PBEsol on HSE06 geometries predicts that the vacancy-tin pair (V(Ga)–Sn(Ga)) in ZB GaAs (charge -1, spin 1/2, about C1 symmetry, nucleus: As with 4 Ga at 2.45 to 2.48 Å, 4.09 Å from the atom with the most spin) (remark: probably depends on the cell's size; sensitive to the k-mesh) has an arsenic-75 quadrupolar coupling constant C_Q of 8.64 MHz and a N↑ − N↓ in the atom's Voronoi cell of 0.040 electrons.